Compound & Symmetry & Case & Method & Remark & ¹⁷⁷Hf Fermi contact hyperfine interaction [MHz] & ¹⁷⁷Hf dipolar HFC A_dip (A∥ = A_iso + 2A_dip) [MHz] \\
\hline
orthorhombic hafnium(IV) oxide (HfO₂) & Pca2₁ & Ti_Hf-Y_Hf associate, charge 0, spin 1/2, about C1 symmetry, nucleus: Hf with 7 O at 2.04 to 2.22 Å, 3.19 Å from the atom with the most spin & DFT-HSE06 & hardly checked against measurements for such a metal; a lower, rearranged state exists; the electron may be partly the host's own; the isotropic part lacks core polarization & -5.48 & -0.19 \\